{"formula": "Si(100)-(2×1), with one OH and one H on each dimer, and every OH on the same side of the row", "case": "Al atom (in C6H19AlN3; bonded to 3 N, and to O of the surface) of reacted Al(NMe2)3 (turned into C6H19AlN3 (with H from the slab, on O)), coverage 0.85 per nm²", "xc": "HSE06 ΔSCF on r2SCAN+rVV10 geometries", "remark": "not checked against measurements; the surface is metastable, as it has a lower form; other products may be lower", "core-level Al 2p3/2 binding-energy shift (relative to Al bonded to 3 N in gaseous Al(NMe2)3) [eV]": -0.74}
{"formula": "clean α-Al2O3(0001) slab", "case": "surface Al atom (bonded to 3 O, and to N of the adsorbate; 0.3 Å above the adsorbate-free surface's top heavy atom) beside intact adsorbed MeNH2, θ = 0.73 nm⁻²", "xc": "r2SCAN ΔSCF on r2SCAN+rVV10 geometries", "Al 2p3/2 binding energy shift relative to the substrate peak [eV]": -0.40, "Al 2p3/2 XPS shift due to initial-state effects, measured from the substrate's own peak [eV]": -0.81, "final-state component of the Al 2p3/2 CLS (referenced to the substrate line) [eV]": 0.41}
{"formula": "clean MgO(100)", "case": "Al atom (bonded to 3 C, and to O of the surface) of intact adsorbed AlEt3, θ = 0.71 nm⁻²", "xc": "r2SCAN ΔSCF on r2SCAN+rVV10 geometries", "remark": "not checked against measurements", "shift in Al 2p3/2 binding energy from that of Al bonded to 3 C in triethylaluminium vapour [eV]": -2.30, "initial-state part of the Al 2p3/2 shift (relative to Al bonded to 3 C in gaseous AlEt3) [eV]": -1.18, "final-state (screening) part of the Al 2p3/2 shift (relative to Al bonded to 3 C in gaseous AlEt3) [eV]": -1.12}
{"formula": "bare Cu(111) slab", "case": "Al atom (bonded to O and 2 C, and to 2 Cu of the surface) of intact adsorbed AlMe2(OiPr), θ = 0.67 nm⁻²", "xc": "RPBE ΔSCF on r2SCAN+rVV10 geometries", "remark": "not checked against measurements", "core-level Al 2p3/2 binding-energy shift (relative to Al bonded to O and 2 C in gaseous AlMe2(OiPr), after adding the adsorbate-free surface's work function) [eV]": -2.37}
{"formula": "GaAs(110) with one OH on each surface Ga atom and one H on each surface As atom", "case": "Al atom (in C2H6Al; bonded to 2 C, and to 2 O of the surface) of the adsorbed product of the step O-H* + AlMe3 → O-AlMe2* + CH4, θ = 0.74 nm⁻²", "xc": "r2SCAN ΔSCF on r2SCAN+rVV10 geometries", "remark": "not checked against measurements; the surface is metastable, as it has a lower form; the product may have lower forms", "Al 2p3/2 CLS (ref. Al bonded to 3 C in TMAl gas) [eV]": -2.20, "initial-state contribution to the Al 2p3/2 core-level binding-energy shift relative to Al bonded to 3 C in gaseous AlMe3 [eV]": -0.66, "final-state (screening) contribution to the Al 2p3/2 core-level shift relative to Al bonded to 3 C in gaseous AlMe3 [eV]": -1.54}